Simulation summary

a Si dangling bond (backed by two Si and one Ge) near the interface of SiO2 on Si0.5Ge0.5(001) strained to Si, 0.8 Å into the Si0.5Ge0.5 from interface 2, total charge 0, reaction: Si• + HCl → Si-Cl + H
functional: RPBE + transition-state theory with a kT/h prefactor
remark: one path at one site in one model; a route with other bond changes is lower; the released atom ends up bonded, not free; more than one step, with one saddle converged; not checked against measurements
log10 of the zero-point-corrected forward rate per second (at 125 °C): 10.8
log10 of the zero-point-corrected forward rate per second (at 400 °C): 11.9
log10 of the zero-point-corrected reverse rate per second (at 125 °C): -1.3
log10 of the zero-point-corrected reverse rate per second (at 400 °C): 4.7